Computed values

Zr3Sr2O8 (C2/m, monoclinic); GGA-PBEsol; formation energy -3.4 eV/atom
CoMoTi (P3m1, trigonal); r2SCAN meta-GGA; formation energy 0.2 eV/atom
CdClI (P2_1/m, monoclinic); rev-vdW-DF2; formation energy -1.0 eV/atom
SnY4GeSe2 (P2/m, monoclinic); DFT-LDA; formation energy -1.4 eV/atom
TiFe2Si (Fm-3m); OFR2; formation energy -0.7 eV/atom
TaCo4Ge5 (P4/mmm); r2SCAN+rVV10; formation energy 0.1 eV/atom
MoTaS2Se2 (R3m, rhombohedral); HSE06+D3(BJ) (remark: doubtful: it includes the strain energy of another functional's geometry); formation energy -1.0 eV/atom
Mo3WS4Se2Te2 (P3m1, trigonal), ordered, space group P3m1, 8% unlike pairs; rev-vdW-DF2; formation energy -0.7 eV/atom